Calculated properties

Cu2O(SeO4) in C2/m / r²SCAN / incompressibility 77 GPa
Bi2NiF8 in C2/m / r²SCAN+U+rVV10 / incompressibility 62 GPa
CaLa5Y4 in P4/mmm / r²SCAN / incompressibility 29 GPa
YPd2In2 in P21/m / r²SCAN / incompressibility 97 GPa